First-principles data

Q: What does HSE06 hybrid DFT give for Sr₂ZnRuO₆ (space group P2₁/c, no. 14)?
A: The calculated least direct gap is 1.18 eV.

Q: What does r2SCAN meta-GGA give for MgAuGa₃ (space group P2₁/m, no. 11)?
A: The interband ε2 (0.5 eV) is 93, the interband ε2 (0.75 eV) is 75, the interband ε2 (1 eV) is 60, the interband ε2 (1.25 eV) is 57, the interband ε2 (1.5 eV) is 56 and the interband ε2 (2 eV) is 38.

Q: What does r²SCAN+rVV10 give for TlIn₃Br₈ (space group C2/m, no. 12)?
A: The calculated least direct gap is 2.77 eV and the calculated band gap with spin-orbit coupling is 2.72 eV.

Q: What does HSE06 hybrid DFT give for Cs₂AgBiBr₆ (space group Fm3̄m, no. 225)?
A: The calculated band gap is 2.07 eV.
Measurements on Cs2AgBiBr6 (Fm-3m) find a band gap of 2.19 eV (elpasolite (double perovskite), powder, indirect).

Task: estimate the r²SCAN+U result for LiTlPuCl₆ (space group P3̄1c, no. 163).
Answer: sizes of spin moments (with spin-orbit coupling, Pu) 3.69 μB and net spin moment (with spin-orbit coupling) 3.86 μB per formula unit

Q: What does r²SCAN+U give for pyroxene CaCoGe₂O₆?
A: The hole mass (along c) is 5.7 m_e and the hole mass (along b) is 33 m_e.

Q: What does r2SCAN meta-GGA give for CsKTl₂F₄ (space group P2/m, no. 10)?
A: The electron density of states mass is 0.71 m_e, the effective density of conduction states at 300 K is 1.5e+19 per cm³, the distance to the next conduction band is 0.63 eV, the hole mass is 2.9 m_e, the hole density of states mass is 4.2 m_e and the effective density of valence states at 300 K is 2.2e+20 per cm³.

Q: What does r²SCAN+rVV10 give for AlSiS (space group R-3m)?
A: The bulk modulus is 43 GPa.

Task: estimate the r2SCAN meta-GGA result for Sr₂Ga₂Sn₃ (space group Cmcm, no. 63).
Answer: mean Bader basin volume (Sr) 21.2 Å³, mean Bader basin volume (Ga) 23.7 Å³ and mean Bader basin volume (Sn) 36.7 Å³

Q: What does r2SCAN meta-GGA give for CsNaAu₂ (space group Pnma, no. 62)?
A: The field gradient Vzz (Cs) is -3.86 ×10²¹ V/m², the field gradient's asymmetry (Cs) is 0.01, the quadrupole coupling size (Cs) is 0.320 MHz, the highest NQR line (Cs) is 0.069 MHz, the field gradient Vzz (Na) is 0.48 ×10²¹ V/m² and the field gradient's asymmetry (Na) is 0.53.

Q: What does r2SCAN meta-GGA give for La4Ru2Zn (space group R-3m)?
A: The mean Bader charge (La) is 1.09 e, the mean Bader charge (Ru) is -1.84 e and the mean Bader charge (Zn) is -0.67 e.

Q: What does r²SCAN+rVV10 give for AcAgSeS (space group R-3m)?
A: The formation energy is -1.56 eV per atom.

Task: estimate the r2SCAN meta-GGA result for Zr2Co2Zn (space group P4/mbm).
Answer: electrons per atom (filled shells, Zr 4d) 3.3, band centre from the Fermi level (filled shells, Zr 4d) -2.22 eV, electrons per atom (filled shells, Co 3d) 7.9, band centre from the Fermi level (filled shells, Co 3d) -2.22 eV, electrons per atom (filled shells, Zn 3d) 9.9 and band centre from the Fermi level (filled shells, Zn 3d) -7.05 eV

Q: What does HSE06 hybrid DFT give for C₄H₆CdClN₃O₃S (space group P1̄, no. 2)?
A: The calculated least direct gap is 6.30 eV and the calculated band gap with spin-orbit coupling is 6.27 eV.

Task: estimate the r²SCAN+rVV10 result for InSb3 (space group Cmcm).
Answer: unscreened plasma energy of free electrons 5.29 eV, least unscreened plasma energy over polarisations 3.89 eV, lowest plasmon 14.38 eV, plasmonic quality −ε1/ε2 at 633 nm 0.49, sunlight absorbed by an opaque piece 29 % and daylight through a 10 nm film 12 %

Q: What does r²SCAN+rVV10 give for Tl₄UPu₃Te₈ (space group R3̄m, no. 166)?
A: The nearest neighbours (U–Te) is 3.14 Å, the nearest neighbours (Pu–Te) is 3.15 Å and the nearest neighbours (Tl–Te) is 3.45 Å.

Q: What does r²SCAN+rVV10 give for Rb2HgCdBr6 (space group C2/m)?
A: The mean Bader charge (Rb) is 0.87 e, the mean Bader charge (Hg) is 0.77 e, the mean Bader charge (Cd) is 1.08 e and the mean Bader charge (Br) is -0.60 e.

Task: estimate the r2SCAN meta-GGA result for InSnF₆ (space group Fm3̄m, no. 225).
Answer: absorption of a small sphere in water (400 to 700 nm) 16 μm²/μm³ and absorption of a small sphere in water (700 to 1350 nm) 38 μm²/μm³

Q: What does r²SCAN+rVV10 give for Sc₂Br₂Cl (space group C2/m, no. 12)?
A: The electron density of states mass is 3.4 m_e, the effective density of conduction states at 300 K is 1.6e+20 per cm³, the distance to the next conduction band is 0.09 eV, the hole mass is 3.7 m_e, the hole density of states mass is 3.6 m_e and the effective density of valence states at 300 K is 1.7e+20 per cm³.

Task: estimate the r2SCAN meta-GGA result for La₅In₄Ge (space group P4/mmm, no. 123).
Answer: mean Bader basin volume (La) 25.7 Å³, mean Bader basin volume (In) 35.3 Å³ and mean Bader basin volume (Ge) 29.7 Å³

Task: estimate the r2SCAN meta-GGA result for CaMgAl (space group Amm2, no. 38).
Answer: mean Bader charge (Ca) 1.27 e, mean Bader charge (Mg) 0.76 e and mean Bader charge (Al) -1.96 e

Task: estimate the r2SCAN meta-GGA result for Ca5Pt2Au2 (space group Cmce).
Answer: nearest neighbours (Pt–Pt) 2.75 Å, nearest neighbours (Ca–Pt) 2.99 Å and nearest neighbours (Ca–Au) 3.05 Å

Q: What does r2SCAN meta-GGA give for Pb₄Sn₂Ta₂O₁₃ (space group Imm2, no. 44)?
A: The energy above hull is 0.0 meV/atom, the cohesive energy is 5.48 eV/atom, the density is 9.04 g/cm³ and the formation energy with spin-orbit coupling is -2.058 eV/atom.

Q: What does r2SCAN meta-GGA give for Ba₂CeTcO₆ (space group Fm3̄m, no. 225)?
A: The nearest neighbours (Tc–O) is 2.01 Å, the nearest neighbours (Ce–O) is 2.23 Å and the nearest neighbours (Ba–O) is 3.00 Å.